r2SCAN + Landauer transport run on Mn substituting for Al at the Σ5 (210)[001] symmetric tilt grain boundary in CsCl-type RuAl, 2.51 solute atoms per nm² (remark: this method missed its lab check on pure metals' clean boundaries; what a magnetic solute adds depends strongly on the functional; may not be converged) finished: specific resistance of one spin channel alone (spin up) = 3.93 fΩ m², specific resistance of one spin channel alone (spin down) = 4.00 fΩ m²
r2SCAN+rVV10 run on OH-terminated α-cristobalite SiO2(101) with 4.9 OH nm⁻² as single silanols, reaction O-H* + BF3 → O-BF2* + HF (first ligand exchange), lateral cell size 1.63 nm² (remark: not checked against measurements) finished: adsorption energy before reaction (negative if bound) = -0.69 eV, reaction energy (from the separated reactants to the separated products) = -0.01 eV, reaction energy (from the separated reactants to the adsorbed products, before desorption) = -0.63 eV, desorption energy of the gaseous product = 0.62 eV
PBEsol on r2SCAN geometries run on substitutional Be on the Ru site in amorphous Ru37Ta37N26, arithmetic mean over sites (remark: not checked against measurements; a learned potential made the glass; only 2 sites gave a value) finished: substitution energy (against bulk Be and bulk Ru) = 0.25 eV
rev-vdW-DF2 run on adsorbate-free Al(111) surface, ordered monolayer of the phosphonic acid C12H24F3O3P (R-PO(OH)2 → RPO3H* + ½ H2, R = 12,12,12-trifluorododecyl), surface density 4.84 molecules per nm², 1 in each cell (remark: not checked against measurements) finished: work function of the uncoated surface = 4.32 eV
LAK on r2SCAN geometries run on amorphous In-Ga-Zn-O (In:Ga:Zn = 4:2:3), O vacancy holding one H (charge 0; as H on metal; the missing O was bonded to 1 In, 1 Ga and 2 Zn; nearest metals Zn at 1.8 Å, Ga at 1.9 Å, Zn at 2.1 Å, In at 2.6 Å and Zn at 3.3 Å) (remark: not checked against measurements; a learned potential made the glass; it may ionize in a larger cell; this form is never the stable one in HSE06) finished: standard deviation of the whole ESR pattern from In, Ga and H hyperfine splittings = 106.6 mT, standard deviation of the whole ESR pattern from In, Ga and H hyperfine splittings (without the nucleus that adds most) = 35.6 mT, participation ratio of the spin (as a share of a cell of about 170 atoms) = 0.040
ωB97M-V/SMD//B3LYP-D4 run on the aqueous cleavage of the Si-O bond of Si(CH3)2(OH)-OSiH3 (a cluster model of a low-k organosilicate) by HF with HCl, 3 further explicit waters, etchant at 1 mol/L, its parts already together, an alternative to the lowest path found, associative path (remark: this method missed its lab check) finished: Gibbs energy barrier at 25 °C (largest rise from the reactants or any minimum reached first) = 63.9 kJ/mol
binary-encounter-Bethe (BEB) theory on G0W0 levels//ωB97X-D3(BJ) run on gaseous RuH(CO)3, name: tricarbonylhydridoruthenium (remark: not checked against measurements) finished: peak total electron-impact ionization cross section = 15.5 Å², electron energy at the peak of the ionization cross section = 85 eV
GGA-PBEsol run on hydroxylated α-Al2O3(0001) surface with 15.3 bridging OH groups per nm², band of the antisymmetric C-H stretch of CH3 bonded to Si (4 modes per cell) at the reacting site before the step O-H* + O-SiMe2(NMe2)* → (O)2SiMe2* + HNMe2 (earlier: SiMe2(NMe2)2 binds at O-H and loses NMe2 as HNMe2), A_cell = 1.4 nm² (remark: such values missed their lab check in r2SCAN+rVV10) finished: harmonic wavenumber (intensity-weighted mean) = 3027 cm-1
PBEsol on HSE06 geometries run on cubic boron nitride, (Mg_B–H_i) defect complex, charge +1, spin 1/2, about Cs symmetry, nucleus: N with 3 B at 1.50 to 1.52 Å and 1 Mg at 1.83 Å, 2.99 Å from the atom with the most spin, mean of 2 alike (remark: probably depends on the cell's size) finished: isotropic ¹⁴N hyperfine coupling a = 0.77 MHz, axial ¹⁴N hyperfine coupling b (A∥ = a + 2b) = 2.63 MHz, quadrupole coupling eQVzz/h of ¹⁴N = -2.80 MHz, net spin on the atom (in its Voronoi cell) = 0.045 electrons
rev-vdW-DF2//r2SCAN+rVV10 run on otherwise clean germanium (001)-(2×1) surface, reaction AsH* → As* + H* (decomposition of an adsorbed fragment; the group's H moves to a surface Ge atom that is two bonds from its site) bridging the two atoms of one dimer (Ge and Ge), lateral cell area of 2.56 nm² (remark: not checked against measurements) finished: reaction energy = 0.49 eV
HSE run on monoclinic hafnium oxide, (In_Hf–Nb_Hf) defect complex, charge -1, spin 1/2, about C1 symmetry, nucleus: Nb with 7 O at 1.94 to 2.27 Å, part of the defect and with the most spin (remark: not checked against measurements) finished: quadrupole coupling eQVzz/h of ⁹³Nb = 120 MHz, field-gradient asymmetry η = 0.35
transition-state theory on r2SCAN+rVV10 run on single Zr adatom on a MoSe2 monolayer (remark: this method missed its lab check on barriers; the adatom is metastable, as it's lower once it enters or rearranges the surface) finished: rate per path of hopping in the easiest direction (25 °C) = 11000 s⁻¹, rate per path of hopping in the easiest direction (100 °C) = 680000 s⁻¹, rate per path of hopping in the easiest direction (250 °C) = 7.6e+07 s⁻¹, rate per path of hopping in the easiest direction (400 °C) = 1e+09 s⁻¹
optB88-vdW//rev-vdW-DF2 run on reaction MoO(acac)2(OH)* → MoO2(acac)2* + H* on Mo(111), acac: acetylacetonate (remark: this method puts whole depositions too far uphill; close to its periodic image, so may depend on the cell's size) finished: reaction energy (each species adsorbed separately) = 0.24 eV
HSE06 ΔSCF on r2SCAN+rVV10 geometries run on clean AlN(10-10) surface, surface N atom (bonded to 3 Al, and to Ti of the adsorbate; level with the adsorbate-free surface's top heavy atom) beside the adsorbed product of the step Ti(NMe2)4 → Ti(NMe2)3* + NMe2*, adsorbed at an areal density of 1.08/nm² (remark: its lab check passed, but had no case like this; the product may have lower forms) finished: core-level N 1s binding energy (from the vacuum level of the adsorbate-free surface, calibrated to one measured line) = 400.93 eV, core-level N 1s binding-energy shift (relative to the substrate's own line) = -0.19 eV
PW6B95-D3(BJ)//ωB97X-D3(BJ) run on the gas-phase protolysis Pt(MeCp)(CH3)(OH)2 + H2O → Pt(MeCp)(OH)3 + CH4 (remark: the same calculation in ωB97M-V missed its lab check on activation energies) finished: activation enthalpy at 298 K (from separated reactants, singlet path) = 198.3 kJ/mol
r²SCAN run on O vacancy with Mg in place of Hf beside it near the interface of amorphous HfO2 on amorphous SiO2, 0.3 Å into the a-HfO2 from interface 1 (remark: one site in one model; a metastable level in HSE06; the glass itself may hold the carrier; the same calculation in HSE06 missed its lab check) finished: transition level above valence band of amorphous HfO2 (0/-1) = 4.39 eV
TASK on r2SCAN+rVV10 geometries run on short-circuited TiN(111)/Hf0.5Zr0.5O2(001)/TiN(111) capacitor with a polar Pca2_1 film and Ti-terminated electrodes, 8 cation planes thick, ordered alloy, rock-salt TiN strained to fit the film, abrupt single-domain model, polarization counted from cubic fluorite, with Nb in place of the metal of the electrode's first plane at its top interface (remark: not checked against measurements; such voltages were far off in lab checks, mostly with the wrong sign) finished: built-in voltage (top electron barrier minus bottom, at zero displacement field) = 0.80 V
HSE run on tetragonal strontium titanate (I4/mcm), Ir_Ti, charge +1, spin 1, about C1 symmetry, nucleus: Ti with 6 O at 1.86 to 2.11 Å, 3.99 Å from the atom with the most spin, mean of 2 alike (remark: hardly checked against measurements for such a metal; some of the distortion may be the host's own) finished: principal ⁴⁷Ti hyperfine value (smallest in size) = 0.52 MHz, principal ⁴⁷Ti hyperfine value (middle in size) = 0.59 MHz, principal ⁴⁷Ti hyperfine value (largest in size) = 0.61 MHz, core-polarization part of the isotropic ⁴⁷Ti hyperfine coupling = -0.06 MHz
rev-vdW-DF2 run on monolayer H-WTe2 on a polar CuInP2S6 monolayer, √3×√3 on 1×1 cells, rotated by 30°, the polar layer strained to fit, as the polar layer's dipole switches from away from H-WTe2 to toward it (remark: not checked against measurements) finished: change in the electrostatic potential step (vacuum above minus below) = 0.876 V, change in the valence band offset (H-WTe2's edge minus the polar layer's) = -0.378 eV, change in the conduction band offset (H-WTe2's edge minus the polar layer's) = -0.517 eV, change in the mean electrostatic potential at H-WTe2's atoms relative to the polar layer's = 0.467 V
r²SCAN run on a-Ga-Zn-O (cation ratio Ga:Zn = 5:1), O atom (bonded to 2 Ga and 1 Zn; 2.80 Å from the defect) at interstitial H (charge +1; as a hydroxyl; nearest metals Ga at 2.4 Å, Ga at 2.4 Å, Ga at 2.8 Å, Ga at 3.0 Å and Ga at 3.1 Å) (remark: not checked against measurements; a learned potential made the glass; without the cell's charged background, about 0.2 eV higher per unit of positive charge; with the core hole its sign may differ) finished: initial-state O 1s binding-energy shift (relative to its element's mean in the defect-free film) = -0.04 eV, initial-state O 1s binding-energy shift (relative to the same atom without the defect) = 0.37 eV
GGA-PBEsol run on grain-boundary diffusion of Ta along the (11-21)[1-100] symmetric tilt boundary of hcp Ru (remark: the same calculation in r2SCAN missed its lab check) finished: activation energy including any defect formation (along [1-100]) = 3.47 eV, activation energy including any defect formation (along [11-2-6]) = 3.47 eV, activation energy in the easiest direction minus the bulk's = -1.89 eV, activation energy in the easiest direction minus the bulk's, plus the segregation energy = -2.23 eV
ωB97M-V/C-PCM//B3LYP-D4 run on reaction of H3PO4 with Si(OH)3–OSi(OH)3 (model compound for SiO2) that cleaves the Si–O linkage in aqueous solution, 2 additional explicit H₂O, etchant at 1 mol L⁻¹, associative reaction path (remark: this method missed its lab check) finished: Gibbs energy of the reactant complex relative to the separated reactants (25 °C) = -3.8 kJ/mol, Gibbs energy of the first transition state relative to the separated reactants (Si-O forms, 25 °C) = 27.8 kJ/mol, Gibbs energy of the first intermediate relative to the separated reactants (adduct, 25 °C) = 27.7 kJ/mol, Gibbs energy of the second transition state relative to the separated reactants (H transfer, 25 °C) = 62.4 kJ/mol, Gibbs energy of the second intermediate relative to the separated reactants (adduct, 25 °C) = 46.6 kJ/mol, Gibbs energy of the third transition state relative to the separated reactants (Si-O breaks, 25 °C) = 63.7 kJ/mol
GGA-PBEsol run on copper (Cu) (Fm-3m), Br adatom on the (111) surface, Br at the A-type step, bound to 2 step-edge Cu, unreconstructed vicinal (557) surface, terrace width 12.4 Å, one Br per 7.6 Å of step length (remark: not checked against measurements) finished: energy relative to its best terrace site = -0.24 eV
PBE0-D3(BJ)/SMD//B3LYP-D4 run on the aqueous cleavage of the Hf-O bond of Hf(OH)3-OHf(OH)3 (a cluster model of HfO2) by HF, no further explicit waters, etchant at 1 mol/L, a path on which the metal first binds the new group (remark: this method missed its lab check; includes the metal's uptake of water; the metal may hold too few waters; forms with a further bridge, which can be much lower, were left out) finished: Gibbs energy of the reactant complex relative to the separated reactants (25 °C) = -21.8 kJ/mol, Gibbs energy of the first transition state relative to the separated reactants (Hf-F forms and H transfer, 25 °C) = -12.6 kJ/mol, Gibbs energy of the first intermediate relative to the separated reactants (with the bond whole and a new group other than water on the metal, 25 °C) = -80.0 kJ/mol, Gibbs energy of the second transition state relative to the separated reactants (H transfer, 25 °C) = -19.0 kJ/mol, Gibbs energy of the second intermediate relative to the separated reactants (with the bond whole and a new group other than water on the metal, 25 °C) = -60.5 kJ/mol, Gibbs energy of the product complex relative to the separated reactants (25 °C) = -24.9 kJ/mol
r²SCAN run on interstitial O at the tetragonal MoSi2(110)/N-terminated TiN(111) interface, one impurity atom per 0.71 nm², near-coincidence match of 4:9 surface cells, in-plane rotation 0.1°, misfit accommodated by straining TiN 0.9% and 0.6% (remark: not checked against measurements; an idealized interface, with no sites tried inside the TiN; the fracture surfaces are metastable) finished: free-surface segregation energy from an interstitial site in bulk MoSi2 (negative if bound) (solute on the MoSi2 fracture surface) = -5.59 eV
RPBE on rescaled r2SCAN geometries run on Hf (P63/mmc), F trapped at a vacancy, vacancies in equilibrium, under 1 bar of F2, if no compound forms (remark: not checked against measurements; beyond the dilute limit, so only a formal value) finished: log10 of the solubility in F atoms per host atom (100 °C) = 18.3, log10 of the solubility in F atoms per host atom (400 °C) = 8.7, log10 of the solubility in F atoms per host atom (800 °C) = 4.3
PBEsol ΔSCF on HSE06 geometries run on SiO2 on (111) silicon (model 2), Si atom (bonded to 3 O at 1.61 to 1.63 Å and 1 Si at 2.34 Å; 4.0 Å from the defect's centre; 0.6 Å into the amorphous SiO2 from the interface) at a Si dangling bond (backed by three O) (charge 0; spin moment 1 μB; 1.2 Å into the amorphous SiO2 from the interface) in a stack (remark: atoms' shifts narrowly missed their lab check; one small model of the interface; the frozen core made Si's shifts 12% too large in test molecules) finished: initial-state part of the Si 2p shift (relative to the same atom without the defect) = 0.02 eV, final-state (screening) part of the Si 2p shift (relative to the same atom without the defect) = -0.01 eV
r2SCAN with a full core hole run on amorphous InGaZnO4 (cooled at 3 K/ps), O atom (neighbours Zn at 1.88 Å (which has 4 O), In at 2.09 Å (5 O), In at 2.09 Å (6 O)), defect-free, quenched sample 8, 1 eV broadening, energy scale calibrated to ZnO's measured peak (remark: not checked against measurements; a learned potential made the glass) finished: peak cross-section of the O K-edge absorption (1st of 4 peaks) = 0.97 Mb, peak cross-section of the O K-edge absorption (2nd of 4 peaks) = 0.74 Mb, peak cross-section of the O K-edge absorption (3rd of 4 peaks) = 0.62 Mb, peak cross-section of the O K-edge absorption (4th of 4 peaks) = 0.56 Mb
ωB97M-V//ωB97X-D3(BJ) run on gaseous Co(CO)2(NO)(OH2), name: aquadicarbonyl(nitrosyl)cobalt (remark: not checked against measurements; unsure, as CCSD(T) disagrees; spin-contaminated) finished: adiabatic ionization energy = 6.70 eV, anion vertical detachment energy (the anion is in loosely held pieces) = 2.38 eV
r²SCAN run on cubic scandium oxide (Ia-3), H_i, charge -1, C3 symmetry, local vibrational mode: the 2nd highest of 2 finished: share of the mode's kinetic energy (on the defect's H) = 0.88, angle of the motion from a ⟨111⟩ direction (for the defect's H) = 0 degrees
HSE run on Al2O3 on GaN(0001), Ga atom (bonded to 3 N at 1.86 to 1.88 Å; 2.0 Å from the defect's centre; 4.1 Å into the GaN from the interface at the Ga face (0001) of GaN) at interstitial H (charge +1; 2.2 Å into the GaN from the interface at the Ga face (0001) of GaN) in a stack (remark: one small model of the interface; the glass has partly ordered) finished: intrinsic-atomic-orbital (IAO) charge of Ga (ground state) = 0.88 e
GGA-PBEsol run on Si(100)-p(2×2) (clean, buckled dimers), band of the Si-Si stretch of Si bonded to three C and Si (mixed with the motion of the slab's own bonds; one mode per cell) at the reacting site after the step SiMe3(NMe2) → SiMe3* + NMe2*, A_cell = 1.2 nm² (remark: not checked against measurements; the product may have lower forms; rough, from few k-points) finished: infrared intensity (per cell, summed over both in-plane directions) = 29 km/mol